{"formula": "zinc-blende ZnS(110), with one H2S for each top Zn, a third of them split into SH and H", "case": "band of the S-H stretch of weakly hydrogen-bonded SH2 bonded to Zn (the lower in wavenumber of 2 such; one mode per cell) at the reacting site after the step S-H* + MoO2Cl2 → S-MoO2Cl* + HCl, 1.2 nm² cell", "xc": "rev-vdW-DF2", "remark": "the product may have lower forms", "mean bond length ⟨r⟩ of the stretching bonds [Å]": 1.380}
{"formula": "α-Al2O3", "sg": "R-3c", "case": "Si substitutional on Al adjacent to a Ca substitutional on Al, charge +2, spin 1, about C1 symmetry, nucleus: Al with 6 O at 1.80 to 2.15 Å, 5.86 Å from the atom with the most spin", "xc": "HSE06 hybrid DFT", "remark": "the isotropic part lacks core polarization", "²⁷Al Fermi contact coupling A_iso [MHz]": -12.3, "²⁷Al anisotropic hyperfine constant b (A∥ = a + 2b) [MHz]": 0.27}
{"formula": "ZrO2 with an amorphous structure", "case": "one triplet O2 molecule, at one cell's bottleneck, centred 1.53 Å from the nearest atom of the undisturbed glass, closest contact O to Zr 2.12 Å", "xc": "r²SCAN+rVV10", "remark": "not checked against measurements; a learned potential made the glass; bonds of the glass change; the search can miss sites where the gas takes an electron or reacts; for the intact gas, which may also react with the glass; the gas reacts beyond the saddle; a lower path may be missing; the gas is partly an ion, which semilocal DFT favours; some of the gas's spin passes to the glass", "percolation barrier for diffusion through the glass, measured from the deepest site [eV]": 3.37}
{"formula": "amorphous oxide of In and Zn in the atomic ratio 1:3", "case": "metal with a share of the trapped electrons at interstitial H (charge -1; with two electrons trapped on metals)", "xc": "HSE06 ΔSCF on r²SCAN geometries", "remark": "not checked against measurements; a learned potential made the glass; without the cell's charged background, about 0.2 eV higher per unit of positive charge; most sites may ionize in a larger cell; most sites include a lasting rearrangement of the glass; most sites are probably less stable than at charge +1", "In 3d XPS binding-energy shift from the element's average in the defect-free film (mean over 25 In-occupied sites) [eV]": -0.64, "minimum In 3d core-level binding-energy shift over 25 In sites (relative to the In mean in the defect-free film) [eV]": -1.14, "highest In 3d core-level shift among 25 In sites, relative to the mean In 3d binding energy of the defect-free film [eV]": -0.23, "mean In 3d binding energy of the 7 sites bound to 3 O minus that of all In atoms in the defect-free film [eV]": -0.67, "mean In 3d binding energy of the 15 sites bound to 4 O minus that of all In atoms in the defect-free film [eV]": -0.65, "mean In 3d binding energy of the 3 sites bound to 5 O minus that of all In atoms in the defect-free film [eV]": -0.47}
{"formula": "the aqueous cleavage of the Y-O bond of Y(OH)2(H2O)-OY(OH)2(H2O) (a cluster model of Y2O3) by HCl", "case": "3 further explicit waters, etchant at 1 mol/L, its parts already together, a path on which the metal first binds the new group", "xc": "r²SCAN-D4/SMD//B3LYP-D4", "remark": "this method missed its lab check; the change with temperature is unreliable; the metal has fewer neighbors than in many solids, so may react far more easily than its film; the metal may hold too few waters; ωB97M-V's barriers on metals are below measured ones; forms with a further bridge, which can be much lower, were left out", "decadic logarithm of the Eyring–Polanyi rate per bond in s⁻¹ at 80 °C with the pre-formed etchant complex at 1 mol dm⁻³": 6.3}
{"formula": "OH⁻-induced splitting of Ge(OGeH3)(OH)2-OGeH3 (GeO2 model cluster) at its Ge–O bond under aqueous conditions", "case": "3 further explicit waters, etchant at 1 mol/L, associative path", "xc": "r²SCAN-D4/SMD//B3LYP-D4", "remark": "this method missed its lab check", "G(reactant complex) − G(separated reactants) at 25 °C [kJ/mol]": -12.0, "activation free energy ΔG‡ from the isolated reactants to TS1 at 25 °C (H transfer with formation of the Ge-O bond) [kJ/mol]": 20.3, "G_rel of the intermediate (adduct, 25 °C, separated reactants as reference) [kJ/mol]": -14.9, "Gibbs energy of the Ge–O cleavage transition state (TS2) at 25 °C measured from the reactants at infinite separation [kJ/mol]": 17.4, "relative Gibbs energy of the post-reaction complex (25 °C, separated reactants as zero) [kJ/mol]": -6.0}
{"formula": "NiAl", "sg": "Pm-3m", "case": "random distribution of Ru on the Ni sublattice, 2.8 per 100 lattice sites, or 6% of the Ni sites", "xc": "LDA on PBEsol geometries", "N(EF) [states/(eV atom)]": 0.42}
{"formula": "(0001) surface of β-Si3N4 with 6.0 NH2 nm⁻² and 6.0 NH nm⁻²", "case": "etch step (*N)2(*NH)Si(NH2) + HF(g) + H2O(g) → (*N)2(*NH)SiF + H2O(g) + NH3(g) (HF replacing NH2, with H2O as the proton's relay), 1.50 nm² cell", "xc": "ωB97M-V//r²SCAN+rVV10", "remark": "r2SCAN+rVV10 missed its lab check on barriers; a lower path may exist", "ΔE‡ relative to the adsorbed state [eV]": 1.08, "ETS relative to the separated reactants [eV]": -0.23, "Ea,rev (from the adsorbed products) [eV]": 1.59}
{"formula": "trigonal LiNbO3", "case": "Na substitutional on Nb", "xc": "DD-RSH-CAM", "shortest Na–O bond length, q = +2 [Å]": 2.15, "displacement of Na from the lattice site in charge state +2 [Å]": 0.56}
{"formula": "elementary step HCOOH* → COOH* + H* on CO-covered Rh(211) with 9.4 preadsorbed CO per nm²", "case": "1.07 nm² cell", "xc": "RPBE//rev-vdW-DF2", "remark": "not checked against measurements; the layer rearranges into a higher form than its reference, and a lower one may exist", "ΔEr (each adsorbed species calculated separately) [eV]": 0.61}
{"formula": "B1 PbS", "case": "Be substitutional on Pb", "xc": "HSE06 hybrid DFT", "remark": "this method missed its lab check", "only stable charge state q [e]": 0.00}
{"formula": "Sn-doped BAs (F-43m, 6.25% of B sites substituted, 2.3×10²¹ cm⁻³)", "case": "periodic array of neutral dopants, at the undoped r2SCAN lattice, no spin-orbit coupling", "xc": "r2SCAN meta-GGA", "remark": "not checked against measurements", "Fermi level relative to the conduction band minimum in the rigid-band model of the undoped host with the same number of electrons [eV]": 0.440, "rigid-band density of states at the Fermi level of the undoped host at the same electron concentration [per eV per cm³]": 9.4e+21}
{"formula": "In-Ga-Zn oxide (amorphous, 1:3:6 metal atomic ratio)", "case": "Zn atom (with a share of the trapped electrons; neighbours O at 1.98 and 2.07 Å; H at 1.69 Å; nearest metal Ga at 2.58 Å; 1.67 Å from the defect) at an O vacancy with one H 2.9 Å away (charge -1; as H on metal; the missing O was bonded to 1 Ga and 3 Zn; the metals nearest to the vacant site are Zn at 1.7 Å, Ga at 1.7 Å, Zn at 1.7 Å, Zn at 2.6 Å and Zn at 2.9 Å)", "xc": "HSE06 on r²SCAN geometries", "remark": "such values missed their lab check; a learned potential made the glass; metals trap two of the electrons, and in HSE06 such forms are almost never as stable as charge +1", "electric quadrupole interaction constant C_Q(⁶⁷Zn) [MHz]": 17.3, "ηQ": 0.62}
{"formula": "bond cleavage in HCOOH* to yield COOH* and H* on Mo(110) with an acetylacetonate adlayer of 2.3 ligands nm⁻²", "case": "1.75 nm² cell, acac: acetylacetonate", "xc": "harmonic transition-state theory on RPBE//rev-vdW-DF2", "remark": "the layer has a lower arrangement that the search missed; any barrier to entering the layer is left out; the saddle is mainly another motion than the bond's breaking", "log10 of the reactive sticking coefficient at 300 °C, neglecting site blocking by the layer": -6.3}
{"formula": "amorphous Ta4N5 with one added Hf atom", "case": "relaxed from the largest voids, mean over sites", "xc": "PBEsol on r²SCAN geometries", "remark": "the same calculation in r2SCAN missed its lab check; a learned potential made the glass; an estimate, as the glass settled further at some sites; some hops don't start from their lowest state; some hops end in hardly any well; single hops understate the barrier to diffusion", "dissolution energy at the saddle point of the lowest-barrier hop, relative to bulk Hf [eV]": 0.20}
{"formula": "3C-GaP", "case": "Pd substitutional on Ga, charge 0, spin 3/2, about Td symmetry, nucleus: Ga with 4 P at 2.36 Å, 6.67 Å from the atom with the most spin, mean of 12 alike", "xc": "PBEsol on HSE06 geometries", "remark": "the ground state is unsure; the isotropic part lacks core polarization", "isotropic hyperfine parameter a(⁶⁹Ga) [MHz]": -2.23, "anisotropic part (A∥ − a_iso)/2 of the ⁶⁹Ga hyperfine interaction [MHz]": -0.08}
{"formula": "the reaction Al(acac)* → Al* + acac* on Al/Ru-terminated RuAl(110)", "case": "acac: acetylacetonate", "xc": "RPBE//rev-vdW-DF2", "remark": "this method puts whole depositions too far uphill", "ΔEr (each adsorbed species calculated separately) [eV]": 1.57}
{"formula": "low-cristobalite SiO2(101) (single-silanol coverage: 4.9 nm⁻²)", "case": "band of the Si-O stretch of OH bonded to Si (mixed with the motion of the slab's own bonds; bend of OH bonded to Si; the higher in wavenumber of 2 such; 2 modes per cell) at the reacting site after the step O-MoCl4* + N2H4 → O-MoCl3(NHNH2)* + HCl (earlier: MoCl5 binds at O-H and loses Cl as HCl), 1.6 nm² cell", "xc": "rev-vdW-DF2", "remark": "such values missed their lab check in r2SCAN+rVV10; the product may have lower forms", "intensity-weighted mean harmonic frequency [1/cm]": 967}
{"formula": "amorphous HfO2 on amorphous InGa3Zn2O8", "case": "O atom (bonded to 1 Zn at 2.02 Å, 1 Ga at 2.13 Å and 2 In at 2.14 to 2.25 Å; 5.0 Å from the defect's centre; 2.4 Å into the amorphous InGa3Zn2O8 from the interface) at an O vacancy (charge 0; 2.0 Å into the amorphous HfO2 from the interface) in a stack", "xc": "HSE06 hybrid DFT", "remark": "one small model of the interface; this charge may be bound only by the small cell", "ground-state IAO charge of O [e]": -0.94}
{"formula": "O vacancy near an interface of the Hf0.5Zr0.5O2/SiO2/Si(001) stack", "case": "0.6 Å into the amorphous SiO2 from interface 2, the first interface of SiO2 with Hf0.5Zr0.5O2, at a site bonded to 2 Si, Fermi level at the VBM of Si, against O2 molecules", "xc": "r2SCAN meta-GGA", "remark": "one site in one model; not checked against measurements", "E^f (q = 0) [eV]": 5.40}
{"formula": "the aqueous cleavage of the Si-N bond of SiF3-NHSiH3 (a cluster model of silicon nitride) by acid hydrolysis with H3O⁺", "case": "6 further explicit waters, etchant at 1 mol/L, associative path", "xc": "ωB97M-V/SMD//B3LYP-D4", "remark": "this method missed its lab check; ωB97M-V's Si-N barriers are far below those from measured etch rates", "activation free energy at 25 °C (largest rise from the reactants or any earlier minimum) [kJ/mol]": 35.5, "lg(k/s⁻¹) per bond from Eyring theory at 25 °C and c(etchant) = 1 mol/L": 6.6, "common logarithm of the per-bond second-order rate constant k2 in L mol⁻¹ s⁻¹ (Eyring theory, 25 °C, infinite dilution)": 6.6}
{"formula": "amorphous In-Ga oxide (In:Ga = 2:1)", "case": "O atom (bonded to 4 In; 3.51 Å from the defect) at an O vacancy holding one H (charge -1; as H on metal; the missing O was bonded to 2 In and 2 Ga; nearest metals In at 1.9 Å, Ga at 2.1 Å, In at 2.2 Å, Ga at 2.3 Å and Ga at 3.4 Å)", "xc": "r2SCAN meta-GGA", "remark": "not checked against measurements; a learned potential made the glass; it may ionize in a larger cell; metals trap two of the electrons, and in HSE06 such forms are almost never as stable as charge +1; includes a lasting rearrangement of the glass; without the cell's charged background, about 0.2 eV higher per unit of positive charge; with the core hole its sign may differ", "O 1s BE shift (initial state only) vs. mean O BE of the defect-free film [eV]": -0.38, "O 1s binding energy shift in the initial-state approximation, relative to the same atom without the defect [eV]": 0.00}
{"formula": "hydroxylated monoclinic HfO2(-111), with 2.3 terminal OH and 2.3 bridging OH per nm²", "case": "those unreacted O-H bonds that were held in place (3 per cell) around the step O-H* + ZrCl4 → O-ZrCl3* + HCl, 1.3 nm² cell", "xc": "finite-field PBEsol", "remark": "not checked against measurements; each bond is taken as a local mode", "sum of the infrared intensities of their stretching vibrations before the step, for light polarized along the surface normal [km/mol]": 62}
{"formula": "the aqueous cleavage of the Si-N bond of SiF3-NHSiH3 (a cluster model of silicon nitride) by HF2⁻ with NH4⁺", "case": "3 further explicit waters, etchant at 1 mol/L, its parts already together, associative path", "xc": "r²SCAN-D4/SMD//B3LYP-D4", "remark": "this method missed its lab check", "ΔG(INT3, adduct) vs. separated reactants at 25 °C [kJ/mol]": -61.0, "free energy of TS4 (2 hydrogen transfers) relative to the isolated reactants at 25 °C [kJ/mol]": -48.4}
{"formula": "Ge vacancy with added 2 H near the interface of pseudomorphic Si0.5Ge0.5 on Si(001)", "case": "3.5 Å into the Si0.5Ge0.5 from interface 1", "xc": "HISS", "remark": "one site in one model; a nearby site is lower; a lower state of another sort isn't counted; not checked against measurements", "binding energy against dissociation into 2 free H atoms (positive = bound), with charge 0 conserved [eV]": 6.29, "energy to remove 2 H atoms to the free-atom limit, Fermi level at the top of the Si0.5Ge0.5 valence band [eV]": 6.29}
{"formula": "a Ga vacancy with added 2 H near the interface of amorphous Al2O3 on amorphous InGaZnO4", "case": "2.2 Å into the amorphous InGaZnO4 from interface 1", "xc": "HSE06 hybrid DFT", "remark": "one site in one model; an unsure charge correction; the passivant doesn't stay bonded at the defect; includes a wider rearrangement of the stack; not checked against measurements", "binding energy relative to 2 separated H interstitials 4.7 Å deep in amorphous InGaZnO4 (positive for binding), with the Fermi level at the a-InGaZnO4 CBM [eV]": 1.03}
{"formula": "amorphous oxide of Ga and Zn in the atomic ratio 1:1", "case": "O atom (bonded to 2 Ga and 1 Zn; 3.42 Å from the defect) at an O vacancy holding one H (charge -1; as H on metal; the missing O was bonded to 1 Ga and 2 Zn; nearest metals Zn at 1.5 Å, Zn at 2.1 Å, Ga at 2.7 Å, Ga at 2.9 Å and Ga at 3.4 Å)", "xc": "LAK on r²SCAN geometries", "remark": "such values missed their lab check; a learned potential made the glass; metals trap two of the electrons", "¹⁷O QCC (C_Q) [MHz]": 4.52}
{"formula": "amorphous oxide of In and Ga in the atomic ratio 1:5", "case": "Ga atom (bonded to 4 O; 3.55 Å from the defect) at interstitial H (charge +1; as a hydroxyl; nearest metals Ga at 2.3 Å, In at 2.6 Å, Ga at 2.7 Å, In at 2.9 Å and In at 2.9 Å)", "xc": "LAK on r²SCAN geometries", "remark": "such values missed their lab check; a learned potential made the glass", "⁷¹Ga C_Q [MHz]": 32.9}
{"formula": "F transfer from adsorbed SiFI to the Mo/Si-terminated tetragonal MoSi2(110) surface to give SiI* and F*", "xc": "harmonic transition-state theory on optB88-vdW//rev-vdW-DF2", "remark": "the same calculation in rev-vdW-DF2 missed its lab check on barriers; only an estimate, as no saddle converged", "log10 of the forward rate constant in s⁻¹ at 200 °C": 2.6, "log10 of the forward rate constant in s⁻¹ at 300 °C": 4.4, "log10 of the forward rate constant in s⁻¹ at 400 °C": 5.6, "log10 kb (s⁻¹ per site, unit coverages) at 300 °C": 6.3}
{"formula": "In-Ga-Zn oxide (amorphous, 1:2:1 metal atomic ratio)", "case": "O atom (neighbours Ga at 1.85 Å (which has 4 O), Ga at 1.94 Å (5 O), In at 2.20 Å (6 O)), defect-free, quenched sample 6, 1 eV broadening, energy scale calibrated to ZnO's measured peak", "xc": "r²SCAN with a full core hole", "remark": "not checked against measurements; a learned potential made the glass", "X-ray absorption cross-section σ at O K-edge peak 1 of 3 [Mb]": 1.29, "σ_abs at O K-edge peak 2 of 3 [Mb]": 0.66, "O K-edge XAS peak height (absolute cross section, 3rd of 3 peaks) [Mb]": 0.64}
{"formula": "otherwise H-passivated (110) surface of Si", "case": "loss peak (mostly the Si-H stretch of SiH bonded to three Si; the lower in wavenumber of 2 such) in the infrared difference spectrum (after less before, reacting groups only, field normal to the surface, 20 cm-1 line width) of the step SiHCl3(g) → SiHCl2* + Cl* (at two bonded surface atoms (bare Si and bare Si)), 1.3 nm² cell", "xc": "r²SCAN+rVV10", "remark": "not checked against measurements; the product may have lower forms", "infrared (IR) absorption intensity lost per simulation cell, as for one line of the same height [km/mol]": 11}
{"formula": "In-Ga-Zn oxide (amorphous, 2:1:3 metal atomic ratio)", "case": "In atom (bonded to 6 O; 3.88 Å from the defect) at an O vacancy with two H 3.6 and 3.9 Å away (charge +2; as one H on metal and a hydroxyl; the missing O was bonded to 1 In and 3 Zn; the metals nearest to the vacant site are Zn at 1.7 Å, Zn at 2.2 Å, Zn at 2.2 Å, In at 2.5 Å and Zn at 3.0 Å)", "xc": "HSE06 on r²SCAN geometries", "remark": "such values missed their lab check, which had only other elements; a learned potential made the glass", "indium-115 quadrupolar coupling C_Q [MHz]": 310}